Computed values

crystal & system & method & remark & surface-normal component of the infrared intensity per cell [km/mol] \\
\hline
otherwise H-covered Si(110) & band of the bend of SiH bonded to three Si (4 modes per cell) beside the reacting site before the step BH3(g) → BH2* + H* (at two bonded surface atoms (bare Si and bare Si)), 1.3 nm² cell & rev-vdW-DF2 & not checked against measurements & 2.6 \\
amorphous SiO2 with 4.1 OH per nm² & band of the C-C stretch of CH3 bonded to C (mixed with the rock of CH3 bonded to C; one mode per cell) at the reacting site before the step O-H* + O-Ru(EtCp)* → (O)2Ru* + EtCpH (earlier: Ru(EtCp)(dmpd) binds at O-H and loses dmpd as Hdmpd; dmpd = 2,4-dimethylpentadienyl), 1.5 nm² cell & rev-vdW-DF2 & not checked against measurements; one small patch, and a learned potential made the glass & 0.4 \\